r²SCAN molecular dynamics run on Sb2Te3, Te knock-on, tetradymite structure, 3-fold coordinated by Sb, 140-atom supercell at 0 K, r2SCAN+rVV10 lattice constants, recoil ~3° from [10-10] and 64° from a bond direction, impact parameter 1.8 Å with the Sb atom 4.9 Å ahead, single trajectory at 8.29 eV recoil energy finished: residual Sb vacancy count = 0.00, residual Te vacancy count = 1, residual misplaced atom count (interstitial, shifted or anti-site) = 2, number of same-species replacements = 0.00, final displacement of the primary knock-on atom = 3.6 angstrom